Simulation summary

According to r²SCAN+rVV10, tetragonal (P42/nmc) ZrO2 with Sb on 12.5% of the cation sites and compensating vacancies on 3.12% of the O sites (stress-free, one quasi-random Zr28Sb4O62 cell) (remark: the tetragonal cell is distorted, and is tetragonal only on average) has a mean Bader charge on Sb atoms of 2.00 e, a mean Bader charge on Zr atoms of 2.69 e and a mean Bader charge on O atoms of -1.34 e.